Computed values

At the r2SCAN with HSE06 band edges level, an interstitial H atom in TbLiSe2 in R-3m, rhombohedral (Δμ at the growth limit of lowest defect ΔHf) shows a formation energy in the +1 charge state with the Fermi level at the valence band maximum of 0.57 eV, a formation energy in the 0 charge state with the Fermi level at the valence band maximum of 2.54 eV and a formation energy in the -1 charge state with the Fermi level at the valence band maximum of 3.33 eV.

According to DD-RSH-CAM, interstitial Ta in M-type LuTaO4 in C2/c has a charge-state transition level (+/0) referenced to the VBM of 5.09 eV, a charge-state transition level (+/0) under the CBM of 1.84 eV, a charge-state transition level (0/-) referenced to the VBM of 5.43 eV and a charge-state transition level (0/-) under the CBM of 1.51 eV.

According to r2SCAN, a random mixed crystal of Ge0.25Ir0.75O2 in P42/mnm, tetragonal (remark: Its Ir was calculated without spin, though such an ion may have a moment. In our three tests the state with spin was the lower, so these values may be a wrong state's) has a cell volume per atom of 10 Å³ per atom.

At the r2SCAN+rVV10 with HSE06 band edges level, an I vacancy in Re6Se7I4 in R3c, rhombohedral (6a position with (x, y, z) = (0, 0, 0.14)) (remark: further charges may be stable) shows a zero-phonon energy for electron capture at a centre of charge 0 of 1.42 eV, a Franck–Condon shift for electron capture at charge 0 of 0.08 eV, an average vibrational quantum for electron capture by a centre of charge 0 of 27 meV, a Huang–Rhys factor (lower bound) for electron capture in the 0 charge state of 2.9, a classical electron capture barrier for charge state 0 of 5.65 eV and an emission maximum assuming radiative electron capture by a center of charge 0 of 1.34 eV.